First-principles data

Q: What does revTPSS give for LiHf$_2$Cl$_6$ (P-31m) (at 1 GPa)?
A: The near-Fermi-level density of states (DOS, window half-width ≈ 0.2 eV) is 0.768 states/eV per atom.

Task: estimate the rev-vdW-DF2 result for TaPdTe$_4$ (Cm) (-0.5% biaxial strain in the (100) plane).
Answer: near-Fermi-level density of states (DOS, window half-width ≈ 0.2 eV) 0.553 states/eV per atom, strain energy 0.434 meV atom⁻¹ and average in-plane stress (tensile positive) -0.507 GPa